According to r2SCAN+U, NaNpTaO6 [P-31c] has an avg. Bader charge (Na) of 0.91 e, an avg. Bader charge (Np) of 2.83 e, an avg. Bader charge (Ta) of 2.96 e and an avg. Bader charge (O) of -1.12 e.
According to r2SCAN, Pt [I4/mmm] has an enthalpy of formation of 0.08 eV per atom.
At the r2SCAN level, LaTiO$_{3}$Br [C2/m] shows an enthalpy of formation of -3.29 eV per atom.
At the r2SCAN level, YHf$_{2}$Co$_{9}$ [R$\bar{3}$m] shows an avg. Bader charge (Y) of 1.64 e, an avg. Bader charge (Hf) of 1.46 e and an avg. Bader charge (Co) of -0.51 e.
At the r2SCAN shifted to the HSE06 gap level, BaCaGa$_{4}$O$_{8}$ [P$\bar{3}$1m] shows a refractive index for 589 nm light polarised normal to the c axis of 1.82 and a refractive index along the c axis at 589 nm of 1.80.
According to r2SCAN+rVV10 shifted to the HSE06 gap, TlHgBr$_{2}$F [P2$_{1}$/m] has a RI at 589 nm (24° from the c axis) of 2.18, an index of refraction at 41° to the a-axis for a wavelength of 589 nm of 2.19 and a refractive index at 589 nm for light polarized along b of 2.24.
According to r2SCAN, MnNiSi [P21/m] has a computed energy gap of 0.00 eV.
According to r2SCAN+rVV10, Fr$_{2}$KCu$_{2}$Cl$_{6}$ [C2/m] has a computed E$_{g}$ (with SOC) of 0.00 eV.